Calculated properties

r²SCAN predicts that Ti6C5 (No. 12) has an electrical resistivity due to phonon scattering at room temperature in the direction of highest conductivity, calculated with r²SCAN of 14.24 μΩ·cm and a density × phonon-limited electrical resistivity at room temperature of 76.6 μΩ cm g/cm³.
r²SCAN predicts that Zr2InC MAX phase has a lowest principal value of ρ_e-ph at room temperature from r2SCAN with any correction for spin-orbit interaction of 11.04 μΩ·cm.
isotropic Eliashberg theory in r²SCAN predicts that Tb3Tm (No. 139) has a T_c (isotropic Migdal–Eliashberg) of 3.4 K.
r²SCAN gives Co6AlGe (No. 123) an E_form of -0.14 eV/atom.